First-principles data

diamond-cubic Ge (Fd-3m), Al on Ge's site next to interstitial H, at the measured lattice, charge 0, Cs symmetry
functional: RPBE
remark: the cell may be too small
H-Ge bond distance at the defect in the 64-site cell with one k-point: 1.631 Å
Al-H bond distance at the defect in the 64-site cell with one k-point: 1.698 Å